DFT results

a SnZrS3(0 1 0) slab (space group No. 62) (3.7 Å film) was studied in HSE06, where its surface energy γ equals 0.30 J m⁻².
Within PET-OMat-S+D3(BJ) (machine-learned potential), substitutional tantalum on the zinc site (site 2 of 8) in ZnS (zinc(II) sulfide) (space group No. 156) (1 in 24) is found to have an energy of substitution of 3.13 eV.
Within r2SCAN, the (10-11) surface of Ca4Au2Ge (space group R-3m) (8.6 Å film) is found to have a vacuum work function of 2.63 eV.
Within LDA, Pt substituting for Ni (4-fold site) in AuNi5Te8 (space group I-4m2) (1 in 10) is found to have an average DOS within approximately ±0.4 eV of the Fermi level of 0.606 states/eV per atom.